First-principles data

A (001)-oriented surface of Al-Sn compound AlSn4 (space group Ccce) (t_film = 9.9 Å) was studied in LDA, where its density of states N(E) averaged over approximately EF ± 0.2 eV equals 0.466 states/eV per atom.

The point defect Te_Sb (next to 1 Al, 2 Ga and 1 In) in indium gallium aluminum antimonide InGa4AlSb6 (space group P2) (substitution level 1/24) was studied in r²SCAN, where its unit cell dimension a equals 6.227 Å, its unit-cell parameter b equals 6.231 Å, its length of lattice vector c equals 9.863 Å, its ⟨dNN⟩ (dopant site, 4-fold coordination) equals 2.812 Å and its relative change in volume per atom equals 1.054 %.

A vanadium-on-tantalum substitution (15-fold site) in Ta-Cr compound Ta4Cr3 (space group Cmmm) (substitution level 1/16) was studied in OFR2, where its density of states N(E) averaged over approximately EF ± 0.4 eV equals 0.869 states/eV per atom.

Within PBEsol, ScZr2Au6 (space group C2/m) is found to have a cell volume per atom of 18 A^3/atom.

The neutral point defect Ir_Rh in Y-Ir-Rh compound Y2IrRh (space group P4/mmm) (32-atom cell, chemical potentials of the pure elements) was studied in PBEsol, where its E_f equals 0.1 eV.

Within PBEsol, a (100)-oriented surface of Co-Ni-Al compound Co2NiAl (space group I-4m2) (t_film = 7.3 Å) is found to have a density of states N(E) averaged over approximately EF ± 0.2 eV of 1.136 states/eV per atom, a spin polarization near EF of -59.32 % and a largest atomic spin magnetic moment of 1.731 Bohr magnetons.

The point defect Ga_Si in anticotunnite dimagnesium silicide (substitution level 1/16) was studied in HSE06, where its substitution energy E_sub equals 0.3 eV.

Within HSE06, the Hf-Ti-W compound HfTiW14 (space group Cmmm) is found to have a density of states N(E) averaged over approximately EF ± 0.4 eV of 0.390 states/eV per atom.

A (010)-oriented surface of PtSnS2Te2 (space group Imm2) (t_film = 7.8 Å) was studied in PBEsol, where its valence band maximum below the vacuum level equals 5.1 eV.

Within HSE06, caesium lead bromide (space group Cmcm) is found to have a unit cell dimension a of 4.538 Å, a unit-cell parameter b of 15.28 Å, a length of lattice vector c of 11.51 Å, a density ρ of 4.826 g/cm^3, a mean nearest-neighbour (NN) spacing of 3.165 Å and a shortest interatomic distance of 3.020 Å. In experiments on CsPbBr3 (orthorhombic, Pnma), the density is 4.86 g/cm³.

A (010)-oriented surface of HgCd4S3Se2 (space group Imm2) (t_film = 10.5 Å) was studied in TM (remark: doubtful: it includes the strain energy of another functional's geometry), where its surface energy γ equals 0.4 J/m2.

A (10-10)-oriented surface of Nb-Fe-Ga compound Nb2FeGa3 (space group P63/mmc) (t_film = 13.1 Å) was studied in HSE06, where its magnetization M equals 0.4 Bohr magnetons per atom.

A sheet of Sc2Se3 (space group P-3m1) (1 layer) was studied in HSE06+D3, where its mean nearest-neighbour (NN) spacing equals 2.648 Å, its z_max − z_min of the atomic positions equals 6.230 Å and its unit cell dimension a equals 3.860 Å.

VMoSi4 (space group Cmme) was studied in rSCAN, where its density of states N(E) averaged over approximately EF ± 0.4 eV equals 0.303 states/eV per atom.

The neutral point defect Vac_Te (site 3 of 4) in molybdenum vanadium rhenium telluride Mo2VReTe8 (space group Imm2) (24-atom cell, chemical potentials of the pure elements) was studied in r²SCAN+rVV10, where its E_f equals 3.0 eV.

Within rVV10, the neutral point defect V_S (site 2 of 4) in niobium tungsten molybdenum sulfide NbW2MoS8 (space group Imm2) (24-atom supercell) is found to have a density of states N(E) averaged over approximately EF ± 0.4 eV of 0.216 states/eV per atom.

Within r²SCAN+SOC, the neutral point defect V_Nb in a sheet of tantalum niobium silver sulfide TaNbAgS4 (28-atom supercell) (remark: doubtful) is found to have an E_vac − EF of 6.2 eV.

Within r²SCAN+D3(BJ)-ATM, the point defect P_N in calcium zinc nitride Ca3ZnN (space group Pm-3m) (substitution level 1/8) is found to have a density of states N(E) averaged over approximately EF ± 0.4 eV of 0.582 states/eV per atom.

The point defect Cd_Fe in scandium iron sulfide Sc2FeS4 (space group I41/amd) (substitution level 1/4) was studied in PBEsol+DMFT, where its largest screened d-shell local moment in the paramagnetic phase equals 3.400 Bohr magnetons and its largest instantaneous d-shell moment m_inst equals 3.469 Bohr magnetons.

Within mBEEF, the point defect Ir_Pt (site 2 of 2) in Fe-Pt compound FePt3 (space group P4/mmm) (substitution level 1/24) (remark: doubtful: it includes the strain energy of another functional's geometry) is found to have a substitution energy E_sub of 0.5 eV.

Within DD-RSH-CAM, the point defect Nd_La in rhombohedral perovskite lanthanum gallium oxide (doped with 25% neodymium) (remark: doubtful) is found to have a theoretical maximum gap around the Fermi energy of 6.859 eV. In experiments on undoped LaGaO3 (orthorhombic perovskite, Pnma), the band gap is 4.4 eV.

Within PBEsol, the titanium aluminum nitride TiAl3N4 (space group I4/mmm) is found to have a density of states N(E) averaged over approximately EF ± 0.4 eV of 0.266 states/eV per atom.

The (100) surface of CuTa2O6 (space group P-1) (3.6 Å film) was studied in LDA+U (remark: not the ground state), where its largest atomic spin magnetic moment equals 0.644 Bohr magnetons.

Within HSE06+D3, a sheet of HBiSe2O6 (space group Cc) (3 layers) (remark: doubtful) is found to have a valence band maximum below the vacuum level of 6.2 eV.

Within r²SCAN+D3(BJ)-ATM, the neutral point defect V_Ga in AlGaNAs (space group P2221) (32-atom supercell) is found to have a density of states N(E) averaged over approximately EF ± 0.4 eV of 0.163 states/eV per atom.

A neutral Ti vacancy in TiMnO4 (space group P2/c) (24-atom cell) was studied in r²SCAN (remark: not the ground state), where its average outward movement of the atoms coordinating the defect site equals 0.123 Å and its maximum host-atom displacement equals 0.242 Å.

Within PET-OMat-S (machine-learned potential), Fe6SiGe2 (space group P-62m) is found to have an enthalpy of formation of -0.2 eV/atom.

the barium calcium zinc nitride BaCaZnN2 (space group I4mm) was studied in HSE06, where its electron band mass equals 0.35 mₑ.

Within LDA, the point defect W_Zr in t-zirconium(IV) oxide (substitution level 1/8) is found to have a theoretical maximum gap around the Fermi energy of 2.939 eV and a theoretical occupied-unoccupied gap of 0.431 eV. Experimentally, undoped ZrO2 (tetragonal, P42/nmc) has a band gap of 5.8 eV.

A (110)-oriented surface of Sc-Ag-Cu-In compound ScAgCuIn (space group F-43m) (t_film = 9.2 Å) was studied in HSE12 (remark: doubtful: it includes the strain energy of another functional's geometry), where its surface energy γ equals 1.3 J/m2.

Fe substituting for Ir (site 2 of 2) in TiCrIr6 (space group P-6m2) (1 in 18) was studied in r²SCAN, where its density of states N(E) averaged over approximately EF ± 0.4 eV equals 0.655 states/eV per atom, its spin polarization near EF equals 13.90 %, its net μ_spin per cell equals 5.365 Bohr magnetons and its largest atomic spin magnetic moment equals 3.058 Bohr magnetons.

Within rVV10, a free-standing 2D crystal of tantalum chromium oxide Ta2Cr2O11 (space group R-3m) (layer count 1) is found to have a cleaving energy of 0.4 J/m2.